{"compound": "gaseous Si(NEtMe)(OMe)3", "system": "name: (ethylmethylamino)trimethoxysilane", "method": "binary-encounter-Bethe (BEB) theory on G0W0 levels//ωB97X-D3(BJ)", "remark": "this method missed its lab check", "maximum of the total ionization cross section σ_ion(E) for electron collisions [Å²]": 28.4}
{"compound": "fluorinated m-HfO2(001) with 7.6 bridging F/nm²", "system": "F atom (in F5Mo; bonded to Mo; F-Mo 1.81 Å; one of 3 alike) of reacted MoF6 (split into F5Mo (on Hf and O) and F (on Hf)), at a coverage of 0.95/nm²", "method": "r²SCAN ΔSCF on r²SCAN+rVV10 geometries", "remark": "not checked against measurements; one of several forms of this termination; the surface is metastable, as it has a lower form; other products may be lower; less sure, as electrons probably drifted into a level that the hole pulls down", "F 1s core-electron binding energy shift (ΔCEBE) relative to F bound to Mo in an isolated MoF6 molecule [eV]": -1.50, "electronic relaxation part of the fluorine 1s XPS shift, referenced to F attached to Mo in MoF6 vapour [eV]": -1.53}